Computed values

[r2SCAN] FrCsAt2 (P4/mmm): mean electronic relative permittivity = 3.448, long-wavelength refractive index (mean over directions) = 1.857, birefringence (extraordinary less ordinary index) = 0.000
[AM05] CaSc₂O₄ (calcium scandium oxide) (Fd3̄m, no. 227): mean electronic relative permittivity = 4.090, long-wavelength refractive index (mean over directions) = 2.022, birefringence (extraordinary less ordinary index) = 0.000
[PBEsol] Ca₂SnSe₃ (calcium tin selenide) (P3̄m1, no. 164) (remark: doubtful): mean electronic relative permittivity = 8.414, mean lattice thermal conductivity at 300 K = 2.641 W/(m K), lattice thermal conductivity across the c axis at 300 K = 2.663 W/(m K), lattice thermal conductivity along the c axis at 300 K = 2.598 W/(m K), mean lattice thermal conductivity at 300 K with a single isotope of each element = 2.695 W/(m K), long-wavelength refractive index (mean over directions) = 2.901
[PBEsol] NaLiMgS₂ (sodium lithium magnesium sulfide) (P3m1, no. 156): mean electronic relative permittivity = 4.061, long-wavelength refractive index (mean over directions) = 2.015, birefringence (extraordinary less ordinary index) = 0.007